Computed values

PBE+D3 gives the (11-20) face of HgZnTe$_{2}$ (R3m, #160) (4.4 Å thick) (remark: doubtful: it includes the strain energy of another functional's geometry) a surface energy per unit area of 0.27 J m-2.
AM05 gives a neutral Ge-on-Si antisite defect (Ge$_{Si}$) in Mg$_{4}$SiGe (R-3m, #166) (+1.6% equibiaxial strain in (0001) ∥ cubic {111}, supercell size: 24 atoms) a computed HOMO-LUMO energy gap ΔE$_{HL}$ of 0.036 eV.